Simulation summary

compound & symmetry & system & functional & remark & result \\
\hline
surface dissociation step Ti(NH2)Cl3* + * → Ti(NH2)Cl2* + Cl* on N/Ti-terminated TiN(100) & - & - & rev-vdW-DF2 & this method missed its lab check & E_a from the adsorbed reactant 1.16 eV \\
amorphous 4:2:3 indium-gallium-zinc oxide & - & Zn atom (bonded to 5 O at 2.01 to 2.33 Å), no defects, quench #3 & LAK on r²SCAN geometries & such values missed their lab check; a learned potential made the glass & C_Q (e²qQ/h) of ⁶⁷Zn 36.7 MHz \\
low quartz (SiO2) & - & complex of an O monovacancy and a S atom occupying an O lattice site, total magnetic moment 0 μB for q = 0 and 1 μB for q = -1 & HSE06 hybrid DFT & the same atoms are lower as another defect; from an extrapolated curve; such barriers missed their lab check, and real ones can be far lower & electron capture barrier E_b (classical, CCD, initial charge state q = 0) 0.31 eV; Marcus-theory energy barrier to electron capture, initial charge 0 0.30 eV \\
hexagonal Mg3Au & P6_3/mmc & r2SCAN-relaxed structure & LAK + Boltzmann transport with a constant relaxation time & the same calculation in r2SCAN missed its lab check on Hall coefficients for a constant mean free path & ordinary Hall coefficient for B ∥ a and ω_cτ ≪ 1 at 295 K (R_H < 0 for electrons) 2.52 ×10⁻¹⁰ m³/C; ordinary Hall coefficient R_0 in the low-field limit (T = 295 K, H ∥ c, negative for electrons) 2.07 ×10⁻¹⁰ m³/C; direction-averaged ordinary low-field Hall coefficient R_H at 295 K (negative for electrons) 2.37 ×10⁻¹⁰ m³/C \\
acid dissociation [Ca(NH3)(H2O)7]²⁺ ⇌ [Ca(NH3)(OH)(H2O)5]⁺ + H2O + H⁺ in water & - & - & ωB97M-V/SMD//B3LYP-D4 with 12 explicit outer waters & this method missed its lab check; the method's mean absolute error on like measurements is 1.6 log units & pK_a at 25 °C 12.2; standard reaction Gibbs energy at 25 °C 69.6 kJ/mol \\
amorphous Ga2O3 & - & Ga atom (bonded to 5 O; 3.55 Å from the defect) at an O vacancy (charge +2; the missing O was bonded to 4 Ga; nearest metals Ga at 2.1 Å, Ga at 2.2 Å, Ga at 2.3 Å, Ga at 2.4 Å and Ga at 3.3 Å) & r2SCAN meta-GGA & not checked against measurements; a learned potential made the glass; without the cell's charged background, about 0.2 eV higher per unit of positive charge; with the core hole its sign may differ & ΔE_B(Ga 1s, initial state) with respect to the pristine-film Ga average 0.27 eV; Ga 1s binding energy shift without final-state effects, relative to the same atom in the absence of the defect 0.17 eV \\
isolated system of two neutral copper atoms & - & lowest-lying state found, central collision (b = 0), energy in the centre-of-mass frame & scalar-relativistic PBE0 & not checked against measurements & r_min at 1000 eV 0.537 angstrom; r_min at 3000 eV 0.3831 angstrom \\
a parallel bilayer of WS2 in AbA BcB stacking & - & at -1% biaxial strain, sites lettered from the bottom, anions in capitals & optB86b-vdW & not checked against measurements & dipole potential step (upper vacuum relative to lower vacuum) -53.8 mV; interlayer shear phonon frequency with the layers treated as rigid 16.9 1/cm; rigid-layer LBM frequency 28.9 1/cm; energy splitting of the two highest occupied bands at K 60 meV; avg. ESP at upper-layer atoms minus avg. ESP at lower-layer atoms -52.4 mV \\
the gas-phase dissociative ionization e⁻ + Pt(acac)2 → Pt(acac)⁺ + acac + 2 e⁻ & - & acac: acetylacetonato & ωB97M-V//ωB97X-D3(BJ) & not checked against measurements & 0 K thermochemical limit for the reaction 11.80 eV \\
a free-standing (110) film of 6 cation layers cut from tetragonal (P42/nmc) HfO2 & - & indexed on a 3.6 × 3.6 × 5.2 Å cell, with 2 H2O taken up on each face per 26 Å² cell & HSE06 on r²SCAN+rVV10 geometries & not checked against measurements; it may have no barrier to the lower form; sensitive to the arrangement of H; only metastable; the k-mesh can miss a band edge & ionization energy averaged over both surfaces 6.62 eV; EA (average of both surfaces) 0.70 eV; calculated VBM–CBM gap (counting any surface states) 5.92 eV \\
amorphous Ta2O5 film surface with an areal OH density of 4.7/nm² & - & reaction O-H* + MoO2Cl2 → O-MoO2Cl* + HCl at a full inhibitor layer of bis(dimethylamino)dimethylsilane (bound by SiMe2(NMe2)2 + H* → SiC4H12N* + C2H7N; 3.1 per nm²), 1.27 nm² surface unit cell, gas-phase pressure of 10 Pa & transition-state theory on HSE06-D3(BJ)//r²SCAN+rVV10 & not checked against measurements; an unconfirmed saddle; one patch of a glass that a learned potential made; the separated products may be too high; the slab has a lower form; with estimated vibrations & common logarithm of the net per-site reaction rate in s⁻¹ at 250 °C, competition from other reactions ignored -5.1; common logarithm of the net per-site reaction rate in s⁻¹ at 400 °C, competition from other reactions ignored -4.2; common logarithm of the net per-site reaction rate in s⁻¹ at 550 °C, competition from other reactions ignored -3.6 \\
amorphous In-Zn-O with In:Zn = 1:5 & - & O atom (bonded to 2 In and 3 Zn at 1.95 to 2.52 Å), no defects, quench #1 & r²SCAN with semicore states & such values missed their lab check; a learned potential made the glass & ¹⁷O quadrupole coupling C_Q (eQV_zz/h) -1.69 MHz \\